First-principles data

trigonal ZnHgMgS3 (space group P3m1) | DFT (PBEsol) | calculated smallest direct gap 0.869 eV
hexagonal BiAgNi3 (space group P-6m2) | DFT-LDA | density of states within about 0.2 eV of the Fermi level 0.760 states/eV per atom
GeSi2 (space group C2/m) | DFT (PBE) | density 3.330 g/cm³ | mean distance to the nearest neighbour 2.382 Å | lattice constant a 13.02 Å | lattice constant b 3.929 Å | lattice constant c 5.553 Å | β of the conventional cell 115.2 °
trigonal ordered Sn0.25Si0.25Ge0.5 (space group P3m1), (0001) in-plane biaxial strain of +0.8% | DFT-LDA | volume 24.8 Å³ per atom